Simulation summary

* MgZnF4 [Pnc2], at 300 K: DFT (r2SCAN) lattice thermal conductivity (a) 6.4 W/(m K), lattice thermal conductivity (b) 5.9 W/(m K), lattice thermal conductivity (c) 6.7 W/(m K)